Crystal; Case; Method; Result
second intermediate in the aqueous cleavage of the Si-C bond of Si(CH2SiH3)2(OH)-CH2SiH3 (a cluster model of SiC or SiCO) by acid hydrolysis with H3O⁺; "3 further explicit waters, etchant at 1 mol/L, dissociative path; at this point: with the bond broken and nothing in its place"; ωB97M-V/SMD//B3LYP-D4; "IAO charge on the central Si atom 1.62 e; q_IAO(leaving C) -0.89 e"
second intermediate in the aqueous cleavage of the Si-Si bond of Si(SiH3)F2-SiH3 (a cluster model of silicon) by water; "3 further explicit waters, in pure water, associative path; at this point: with the bond broken and a new group on the center"; ωB97M-V/SMD//B3LYP-D4; "IAO charge on the central Si atom 1.62 e; q_IAO(leaving Si) -0.23 e; Si–O Wiberg index for the newly created bond 0.80"
the second intermediate in the aqueous cleavage of the Si-Si bond of SiH(SiH3)F-SiH3 (a cluster model of silicon) by OH⁻; "3 further explicit waters, etchant at 1 mol/L, associative path; at this point: with the bond broken and a new group on the center"; ωB97M-V/SMD//B3LYP-D4; "IAO charge on the central Si atom 1.26 e; q_IAO(leaving Si) -0.20 e; Si–O Wiberg index for the newly created bond 0.82"
second intermediate in the aqueous cleavage of the Si-Si bond of Si(OH)3-SiH3 (a cluster model of silicon) by water; "1 further explicit water, in pure water, associative path; at this point: with the bond broken and a new group on the center"; ωB97M-V/SMD//B3LYP-D4; "IAO charge on the central Si atom 1.96 e; q_IAO(leaving Si) -0.22 e"